We ran BKS (force field) on the (100) surface of stishovite (SiO2) (P42/mnm) (8.4 Å film) and found that its surface energy γ is 3.04 J m-2. Experimentally, SiO2 (amorphous) has a mean surface energy of 0.26 J/m² (siloxane (Si-O-Si) surface).
We ran BLYP+D3 on BaSr3Sb2O (I4mm) and found that its electron effective mass is 0.20 m_e.
When Ba3TaTi2O9 (P-3m1) is calculated with DFT (r2SCAN), the density of states N(E) averaged over approximately EF ± 0.4 eV is 0.228 states/eV per atom and the alloy formation enthalpy from the Pm-3m parent compounds BaTiO3 and BaTaO3 is -50.82 meV/atom.
We ran hybrid DFT (HSE06) on a (11-20)-oriented slab of LiCrSe2 (about 7 Å thick ({110} on the underlying cubic axes), with Na for the outermost Li) (remark: doubtful) and found that its electron affinity χ is 4.04 eV.